Simulation summary

Crystal, Symmetry, Case, Method, Result
Co4PtAl5, P4/mmm, sheared by +2.25% between the [110] and [001] axes, r2SCAN, computed electronic band gap 0.00 eV
Ti6PdSn, Pm-3, -, r2SCAN, volume 16.9 A^3/atom